DFT results

| compound | symmetry | system | functional | remark | E_surf [J m-2] |
|---|---|---|---|---|---|
| SrNb2O6 (strontium niobium oxide) | No. 60 | (310) surface plane | r2SCAN meta-GGA | - | 1.00 |
| Tm4Bi3Te (thulium bismuth telluride) | No. 65 | (201) surface plane | r2SCAN+rVV10 | - | 0.66 |
| Nb3Mo3SnGe | R3 | (10-11) surface | r2SCAN meta-GGA | - | 2.36 |
| Sr4BiAsO | I4mm | (103) surface | r2SCAN+rVV10 | may be polar | 0.95 |
| V2B3 (vanadium boride) | No. 63 | (151) surface plane | r2SCAN meta-GGA | - | 3.12 |
| MgIn2SnN4 | I-42m | (112) surface | r2SCAN meta-GGA | may be polar | 2.12 |
| CuIn5Te8 (copper indium telluride) | No. 5 | (111) surface plane | r2SCAN+rVV10 | - | 0.49 |
| B2 LuMg(100) surface | No. 221 | - | r2SCAN meta-GGA | - | 1.11 |
| intermetallic Nb5Sn(010) surface | No. 65 | - | r2SCAN meta-GGA | - | 1.79 |
| PbCu2CdTe3S(10-1) surface | No. 8 | - | r2SCAN+rVV10 | - | 0.42 |
| Ta8Ir | I4/mmm | (211) surface | r2SCAN+rVV10 | - | 3.27 |
| intermetallic Mn7Fe(100) surface | No. 229 | - | r2SCAN meta-GGA | - | 1.69 |
| ordered Hg0.8Zn0.2Se(11-23) surface | No. 160 | - | r2SCAN meta-GGA | - | 0.23 |
| intermetallic Hf3Os(001) surface | No. 121 | - | r2SCAN meta-GGA | - | 1.95 |
| BaIn2Te4 (barium indium telluride) | No. 66 | (011) surface plane | r2SCAN meta-GGA | - | 0.20 |
| spinel ZnSc2S4(210) surface | - | - | r2SCAN meta-GGA | - | 0.83 |
| LaPd4Sb2 (lanthanum palladium antimonide) | No. 136 | (110) surface plane | r2SCAN meta-GGA | - | 0.99 |
| intermetallic YMgIn(11-20) surface | No. 189 | - | r2SCAN meta-GGA | - | 1.14 |
| Ba2ZnAs2 | Ibam | (110) surface | r2SCAN meta-GGA | - | 0.50 |
| TiSnO4 (titanium tin oxide) | No. 65 | (010) surface plane | r2SCAN+rVV10 | - | 1.25 |
| LaGe (lanthanum germanide) | No. 63 | (111) surface plane | r2SCAN meta-GGA | - | 0.81 |
| Cs2LiNbTe4 (cesium lithium niobium telluride) | No. 70 | (013) surface plane | r2SCAN+rVV10 | - | 0.21 |
| CsPbPS4 | Pnma | (210) surface | r2SCAN+rVV10 | - | 0.27 |
| ordered TbSe0.5S0.5(10-14) surface | No. 166 | - | r2SCAN meta-GGA | - | 0.66 |
| LiErO2 | P21/c | (110) surface | r2SCAN meta-GGA | - | 1.01 |
| Ti4CN | Imma | (001) surface | r2SCAN meta-GGA | - | 1.95 |
| SrZnV(PO4)2 | P-1 | (010) surface | r2SCAN+U | - | 0.78 |
| Cu2ZnSnS4 (copper zinc tin sulfide) | No. 121 | (110) surface plane | r2SCAN meta-GGA | may be polar | 0.55 |
| intermetallic ZrFeCo(031) surface | No. 74 | - | r2SCAN meta-GGA | - | 2.41 |
| ZrRu6P4 | P-6m2 | (10-11) surface | r2SCAN meta-GGA | - | 2.17 |
| Fe13Ge2 | P-1 | (011) surface | r2SCAN meta-GGA | - | 2.09 |
| Rh7B3 | P63mc | (0001) surface | r2SCAN meta-GGA | - | 2.12 |